According to HSE06 hybrid DFT, CsKBiF6 (P3m1) has a lowest q = 0 optical phonon frequency ν_opt (minus sign if imaginary) of -42.95 1/cm.
According to r2SCAN meta-GGA, orthorhombic ordered Zn0.4Cd0.6S0.2Se0.8 (Imm2) (+1.5% biaxial (001) strain at constant perpendicular cell length) has a lowest q = 0 optical phonon frequency ν_opt (minus sign if imaginary) of 39.93 1/cm.
At the r2SCAN+SOC level, tetragonal SrCuSn (P4/nmm) shows a density of states within about 0.2 eV of the Fermi energy of 0.496 states/eV per atom.
According to HSE06 hybrid DFT, CsGaF4 (P4/mmm) has a calculated band gap of 7.70 eV.
At the rMS-RPBEl level, HfSn3O8 (P-4m2) shows a mean atomic volume of 14.1 Å^3/atom.
According to SOGGA, K2S2O5 (P21/m) (-2.25% biaxial strain in the (001) plane) has a calculated smallest valence-to-conduction band gap at the same k-point of 3.457 eV.
At the B3PW91 level, La4O4TeS (Cmmm) (+0.8% biaxial strain in the (100) plane) shows a calculated band gap of 3.67 eV.
According to DFT (PBEsol), HfWN (P31m) has a mean atomic volume of 13.3 Å^3/atom.